MS-PBEl run on ordered Zr0.5Ti0.5O2 [C2], +1.5% (001) biaxial strain finished: elastic strain energy = 3.936 meV/atom, average in-plane normal stress (+ tensile, − compressive) = 3.144 GPa
DFT-PBEsol run on Cs1 H1 I1 Rb3 Te1 [Imm2], shear strain of +3% between the [100] and [010] directions finished: elastic strain energy = 0.707 meV/atom, shear stress = 0.184 GPa
PET-MAD-S 1.6 (machine-learned potential) run on Cu3 P1 S4 [Pmn2_1], -1.6% (001) biaxial strain finished: elastic strain energy = 4.881 meV/atom, average in-plane normal stress (+ tensile, − compressive) = -2.838 GPa
DFT-PBEsol run on In1 O8 Sc3 Sr2 [Cm], (100) in-plane biaxial strain of +2.25%, no out-of-plane cell relaxation finished: elastic strain energy = 13.16 meV/atom, average in-plane normal stress (+ tensile, − compressive) = 7.064 GPa
rigid-ion Morse (force field) run on O3 Sn1 Sr1 [Imma], shear strain of +4.5% between the [001] and [100] directions (remark: doubtful) finished: elastic strain energy = 5.210 meV/atom, shear stress = 3.304 GPa
r²SCAN+rVV10 run on Cl6 Hf1 Li2 [R-3], -2% uniaxial deformation along [11-20] finished: elastic strain energy = 1.378 meV/atom, applied uniaxial stress (σ > 0 for tension) = -1.016 GPa
r²SCAN+D3(BJ) run on Al2 Ca2 Se5 [P-3m1], (0001) in-plane biaxial strain of +1.5%, no out-of-plane cell relaxation finished: elastic strain energy = 4.018 meV/atom, average in-plane normal stress (+ tensile, − compressive) = 1.618 GPa
DFT-PBEsol run on CdHgSTe [Pmm2], +0.8% biaxial strain in the (001) plane finished: elastic strain energy = 0.488 meV/atom, average in-plane normal stress (+ tensile, − compressive) = 0.332 GPa
DFT-PBEsol run on ordered FrBa0.5Sr0.5F3 [Fm-3m], -1% (111) biaxial strain finished: elastic strain energy = 0.674 meV/atom, average in-plane normal stress (+ tensile, − compressive) = -0.459 GPa
GFN1-xTB (tight binding) run on TiO2 [Pna21], +2% uniaxial strain along [010], other dimensions held finished: elastic strain energy = 2.173 meV/atom, applied uniaxial stress (σ > 0 for tension) = 1.630 GPa
DFT-PBEsol run on Be1 S2 Zn1 [P-4m2], +3% axial strain along [001] at fixed cross-section finished: elastic strain energy = 5.445 meV/atom, applied uniaxial stress (σ > 0 for tension) = 3.880 GPa
PET-OMat-S (machine-learned potential) run on ordered Cd0.4Zn0.6Se0.6Te0.4 [R3m], -0.5% (11-20) biaxial strain finished: elastic strain energy = 0.363 meV/atom, average in-plane normal stress (+ tensile, − compressive) = -0.414 GPa